First-principles data

Formula	Space group	Case	Method	Remark	Formation energy [eV]
Sc2HfZn6	P6/mmm	neutral Zn vacancy, 27-atom cell, from the pure elements	DFT-PBEsol	-	1.99
monoclinic Ga3B5N4As4	Cm, no. 8	Ga(As)⁰ (site 3 of 4), 32-atom cell, from the pure elements	rMS-RPBEl	doubtful: it includes the strain energy of another functional's geometry	1.04
ZrNbSi2As2	P4mm	neutral Si interstitial, 24-atom cell, from the pure elements	r²SCAN+SOC	-	2.91
tetragonal ordered V3W0.5Mo0.5	P4/mmm, no. 123	Vac(V)⁰ (site 3 of 3), 32-atom cell, from the pure elements	DFT (r2SCAN)	-	2.98
monoclinic BaSrSiO4	P21/m, no. 11	V(Ba)⁰, 28-atom cell, from the pure elements	DFT-PBEsol	-	9.21
orthorhombic Sc3Ni4Ge4	Immm, no. 71	V(Sc)⁰ (6-fold site), 33-atom cell, from the pure elements	DFT-PBEsol	-	3.31
tetragonal YPt9Ga2	P4/mmm, no. 123	V(Pt)⁰ (site 4 of 4), 24-atom cell, from the pure elements	r²SCAN+SOC	doubtful: it includes the strain energy of another functional's geometry	1.11
FePSe	P21/c	neutral Fe vacancy, 48-atom cell, from the pure elements	DFT (r2SCAN)	-	2.73
MgCoB	P4/nmm	neutral Mg vacancy, 24-atom cell, from the pure elements	DFT-PBEsol	-	1.80
Y6Ge2As3Se	P-1	neutral B interstitial, 36-atom cell, from the pure elements	hybrid DFT (HSE06)	doubtful: it includes the strain energy of another functional's geometry	0.22
tetragonal MoPd6Al	P4/mmm, no. 123	V(Al)⁰, 32-atom cell, from the pure elements	DFT (r2SCAN)	doubtful: it includes the strain energy of another functional's geometry	2.62
HfZr2S3Se3	-	V(S)⁰ (next to 1 Hf and 2 Zr) in a sheet, 27-atom cell, from the pure elements	DFT (r2SCAN)	doubtful	3.78
KMgAgS2	P2/c	neutral O interstitial, 40-atom cell, from the pure elements	r²SCAN+D3(BJ)	-	-1.02
Pb4S3Se	P-1	neutral Pb vacancy (next to 4 S and 2 Se), 32-atom cell, from the pure elements	DFT-PBEsol	doubtful	2.05
trigonal Y3PtAu2In3	P31m, no. 157	H(i)⁰, 27-atom cell, from the pure elements	DFT (LDA)	doubtful: it includes the strain energy of another functional's geometry	-0.71
rhombohedral ScZn3InO6	R3m, no. 160	V(O)⁰ (site 4 of 6), 33-atom cell, from the pure elements	DFT (r2SCAN)	-	6.26
tetragonal Ta2Ge	I4/mcm, no. 140	N(i)⁰, 24-atom cell, Ta-rich	r²SCAN+SOC	-	-0.40
monoclinic Ga8N7P	Cm, no. 8	V(Ga)⁰ (site 2 of 6), 32-atom cell, from the pure elements	DFT (r2SCAN)	-	4.15
HfNb2IrO8	Cmmm	neutral O interstitial, 24-atom cell, from the pure elements	BLYP	doubtful: it includes the strain energy of another functional's geometry	0.30
monoclinic Pb7S4Se3	C2/m, no. 12	Se(Pb)⁰ (site 4 of 4), 42-atom cell, from the pure elements	DFT (r2SCAN)	-	2.52
Ta2NbNi3Al6	Cm	neutral Nb-on-Al antisite (site 1 of 6), 36-atom cell, from the pure elements	DFT (r2SCAN)	-	0.08
trigonal Zr2Ge	P31m, no. 157	V(Zr)⁰ (11-fold site), 27-atom cell, Ge-rich	optB88-vdW	doubtful: it includes the strain energy of another functional's geometry	2.15
Sr3TaTi2O9	P-3m1	neutral Sr vacancy (site 2 of 2), 30-atom cell, from the pure elements	DFT-PBEsol	-	3.79
NbReSe₈W₂	Imm2, #44	neutral Re on the Se site (site 1 of 4), 24-atom simulation cell, with respect to the elemental phases	vdW-DF-cx	doubtful: it includes the strain energy of another functional's geometry	5.88
monoclinic Hf4SnSe10	C2/m, no. 12	Sn(i)⁰, 30-atom cell, from the pure elements	PET-OMat-S+D3(BJ) (machine-learned potential)	-	0.14
monoclinic ordered Hg0.375Zn0.625Te	Cm, no. 8	V(Te)⁰ (site 3 of 6), 32-atom cell, from the pure elements	hybrid DFT (HSE06)	doubtful: it includes the strain energy of another functional's geometry	3.33
tetragonal CrCoAl5	P4/mmm, no. 123	V(Al)⁰ (11-fold site), 28-atom cell, from the pure elements	SevenNet-0 (machine-learned potential)	-	1.64
TaNbW6	P4/mmm	neutral Nb vacancy, 32-atom cell, from the pure elements	r²SCAN+SOC	-	4.40
hexagonal LaAl3Ge2	P63/mmc, no. 194	V(Ge)⁰, 48-atom cell, from the pure elements	DFT (r2SCAN)	-	0.97
monoclinic Pd3NiSn6	P21/c, no. 14	V(Sn)⁰ (next to 1 Ni, 4 Pd and 4 Sn), 40-atom cell, from the pure elements	DFT (r2SCAN)	-	1.13
monoclinic potassium tetrafluoromanganate(III) (KMnF4)	P21/c, no. 14	K(i)⁰, 24-atom cell, from the pure elements	r²SCAN+rVV10	doubtful: it includes the strain energy of another functional's geometry	-0.81
Y3PdIn5	P31m	neutral In-on-Y antisite, 27-atom cell, from the pure elements	PET-OMAD-S (machine-learned potential)	-	1.94